Calculations on a surface N atom (bonded to H and Si, and to Si of the adsorbate; donating an H bond to N; level with the adsorbate-free surface's top heavy atom) beside the adsorbed product of the step N-SiH2Cl* + H → N-SiHCl* + H2 (earlier: SiH2Cl2 binds at N-H and loses Cl as HCl) on β-Si$_{3}$N$_{4}$(0001) surface with 6.0 NH$_{2}$ and 6.0 NH groups per nm² (adsorbate coverage of 0.67 per nm²) with r²SCAN on r²SCAN+rVV10 geometries (remark: the product may have lower forms) yield a ground-state q$_{Bader}$(N) of -2.02 e and a net Bader charge of the core-ionized nitrogen atom, core-hole charge included of -1.61 e.

With r²SCAN on r²SCAN+rVV10 geometries, we obtain for an N atom (bonded to 2 C and Si) of intact adsorbed SiH3(NiPr2) on bare NiAl(110) (coverage 1.08 per nm²) (remark: partly dissociated, with a bond stretched by over 18%) a ground-state q$_{Bader}$(N) of -1.51 e, a net Bader charge of the core-ionized nitrogen atom, core-hole charge included of -1.32 e and an adsorbate Bader electron gain in the core-hole state (overstates charge transfer) of 0.59.

Calculations on an N atom (bonded to 2 C; one of 2 alike) of gaseous 1,4-di-tert-butyl-1,4-diazabutadiene (tBu-dad) (free molecule) with r²SCAN on r²SCAN+rVV10 geometries yield a ground-state q$_{Bader}$(N) of -1.21 e and a net Bader charge of the core-ionized nitrogen atom, core-hole charge included of -1.13 e.

Calculations on a surface N atom (bonded to 2 H and Al, and to Al of the adsorbate; donating 2 H bonds to N; level with the adsorbate-free surface's top heavy atom) beside the adsorbed product of the step N-AlMeCl* + NH3 → N-AlCl(NH2)* + CH4 (earlier: AlMe2Cl monomer binds at N-H and loses Me as CH4) on AlN (10-10) face with all top aluminum sites singly occupied by NH$_{2}$ and all top nitrogen sites singly occupied by hydrogen (adsorbate coverage of 1.08 per nm²) with r²SCAN on r²SCAN+rVV10 geometries (remark: the product may have lower forms) yield a ground-state q$_{Bader}$(N) of -1.76 e and a net Bader charge of the core-ionized nitrogen atom, core-hole charge included of -1.53 e.

With r²SCAN on r²SCAN+rVV10 geometries, we obtain for an N atom (in C8H25N4Sn; bonded to 2 C and Sn, and to Hf of the surface; one of 2 alike) of reacted Sn(NMe2)4 (turned into C8H25N4Sn (with H from the slab, on Hf and O)) on hydroxylated monoclinic HfO2(-111), with 2.3 terminal OH and 2.3 bridging OH per nm² (coverage 0.76 per nm²) (remark: other products may be lower) a ground-state q$_{Bader}$(N) of -1.24 e, a net Bader charge of the core-ionized nitrogen atom, core-hole charge included of -1.19 e, an adsorbate Bader electron gain in the core-hole state (overstates charge transfer) of 0.23 and a range of initial-state N 1s core-level shifts among like atoms (max − min) of 0.27 eV.

With r2SCAN, we obtain for the $\mathrm{H_{i}}$–$\mathrm{Vac_{Ga}}$ complex in alpha-gallium nitride (net charge -2 e) a Bader partial charge q on one nitrogen atom lying 1.5 Å from the defect center of -1.55 e, a N Bader charge (mean of 3 atoms, 2.3 Å from defect centre) of -1.59 e, a Ga Bader charge (mean of 3 atoms, 2.8 Å from defect centre) of 1.62 e, a Bader partial charge q on one gallium atom lying 3.1 Å from the defect center of 1.60 e, a Bader partial charge q on one nitrogen atom lying 3.1 Å from the defect center of -1.61 e and a Ga Bader charge (mean of 3 atoms, 3.2 Å from defect centre) of 1.60 e.

With r²SCAN on r²SCAN+rVV10 geometries, we obtain for an N atom (in F2N; bonded to 2 F, and to C of the surface) of reacted NF3 (split into CH3F2N (with CH3 from the slab, with no bond to the surface) and F (on Si)) on (101) face of alpha-cristobalite (SiO$_{2}$) bearing 4.9 silicon-bonded CH$_{3}$ groups per square nanometer (adsorbate coverage of 0.61 per nm²) (remark: other products may be lower; less sure, as electrons probably drifted into a level that the hole pulls down) a net Bader charge of the core-ionized nitrogen atom, core-hole charge included of 0.08 e and an adsorbate Bader electron gain in the core-hole state (overstates charge transfer) of 0.39.

Calculations on an N atom (bonded to 2 C and Zr; one of 3 alike) of intact adsorbed Zr(NMe2)4 on Ru(0001) with 1 ML of H in fcc sites (adsorbate coverage of 0.99 per nm²) with r²SCAN on r²SCAN+rVV10 geometries (remark: partly dissociated, with a bond stretched by over 18%; a bond of the surface opens) yield a ground-state q$_{Bader}$(N) of -1.27 e and a range of initial-state N 1s core-level shifts among like atoms (max − min) of 0.35 eV.

With r²SCAN on r²SCAN+rVV10 geometries, we obtain for a surface N atom (bonded to 6 Ti; 2.3 Å below the surface's top heavy atom; one of 12 alike) of NH-terminated TiN(111) (1 ML of NH on the sites of the next N layer) (remark: an idealized termination) a ground-state q$_{Bader}$(N) of -1.79 e and a net Bader charge of the core-ionized nitrogen atom, core-hole charge included of -1.50 e.

Calculations on an N atom (bonded to 2 C and Ti) of intact adsorbed Ti(NMe2)4 on bare MgO(100) (coverage 0.71 per nm²) with r²SCAN on r²SCAN+rVV10 geometries yield a ground-state q$_{Bader}$(N) of -1.22 e, a net Bader charge of the core-ionized nitrogen atom, core-hole charge included of -1.19 e and an adsorbate Bader electron gain in the core-hole state (overstates charge transfer) of 0.17.

Calculations on a $\mathrm{H_{i}}$ center in cubic boron nitride (charge -1, atom: N with 4 B at 1.51 to 1.98 Å, 3.2 Å from the defect) with r2SCAN yield a N Bader charge q (ground state) of -2.15 e and a defect-induced change in the Bader charge on nitrogen of 0.04 e.

Calculations on an N atom (bonded to 2 C and Mo; accepting an H bond from O; one of 2 alike) of intact adsorbed Mo(NMe2)4 on Al$_{2}$O$_{3}$ (amorphous, 7.2 surface OH per nm²) (adsorbate coverage of 0.90 per nm²) with r²SCAN on r²SCAN+rVV10 geometries (remark: one small patch, and a learned potential made the glass; the surface is metastable, as it has a lower form; at best metastable, as a reacted form is lower) yield a ground-state q$_{Bader}$(N) of -1.17 e, a net Bader charge of the core-ionized nitrogen atom, core-hole charge included of -1.16 e, an adsorbate Bader electron gain in the core-hole state (overstates charge transfer) of 0.10 and a range of initial-state N 1s core-level shifts among like atoms (max − min) of 0.07 eV.

With r2SCAN, we obtain for the $\mathrm{N_{Se}}$–$\mathrm{Cl_{Se}}$ complex in 2H-tungsten diselenide (P6$_{3}$/mmc, hexagonal) (2H polytype, at the measured lattice, charge 0, atom: N with 3 W at 2.00 Å, part of the defect) a N Bader charge q (ground state) of -1.27 e.

Calculations on an N atom (in C12H29N3Ta; bonded to C and Ta) of reacted Ta(NtBu)(NEt2)3 (split into C12H29N3Ta (on Si and Ti) and C4H10N (on Si and Ti)) on pristine (001) facet of C54-type TiSi$_{2}$ (adsorbate coverage of 0.64 per nm²) with r²SCAN on r²SCAN+rVV10 geometries (remark: the thin slab distorts; the surface is metastable, as it has a lower form; other products may be lower) yield a ground-state q$_{Bader}$(N) of -1.26 e, a net Bader charge of the core-ionized nitrogen atom, core-hole charge included of -1.17 e and an adsorbate Bader electron gain in the core-hole state (overstates charge transfer) of 0.75.

With r²SCAN on r²SCAN+rVV10 geometries, we obtain for an N atom (in C6H18N3Si; bonded to 2 C and Si; N-C 1.42 to 1.46 Å, N-Si 1.81 Å) of reacted SiH(NMe2)3 (split into C6H18N3Si (on Ru) and H (on Ru)) on pristine RuAl (110) facet (adsorbate coverage of 1.00 per nm²) (remark: other products may be lower) a ground-state q$_{Bader}$(N) of -1.47 e, a net Bader charge of the core-ionized nitrogen atom, core-hole charge included of -1.32 e and an adsorbate Bader electron gain in the core-hole state (overstates charge transfer) of 0.68.

With r²SCAN on r²SCAN+rVV10 geometries, we obtain for an N atom (bonded to 2 C and Hf, and to Rh of the surface; one of 3 alike) of intact adsorbed Hf(NMe2)4 on bare (111)-oriented rhodium surface (adsorbate coverage of 1.01 per nm²) a ground-state q$_{Bader}$(N) of -1.19 e, a net Bader charge of the core-ionized nitrogen atom, core-hole charge included of -1.18 e and an adsorbate Bader electron gain in the core-hole state (overstates charge transfer) of 0.66.